NiPtGeO5 in P1 by r2SCAN+U → energy of formation -1.3 eV/atom